Computed values

Compound  Space group  System  Functional  Theoretical smallest direct gap [eV]
KRhSe2  P-3m1  (10-10) surface, 9.9 Å film  HSEsol  1.176
CoAlCl6  #5  freestanding sheet, 3 layers thick  HSE06  3.534
Bi3SbS6  #36  (110) surface, t_film = 8.5 Å  sX-LDA  1.946
LiTlZnSe2  #12  -  r2SCAN  1.971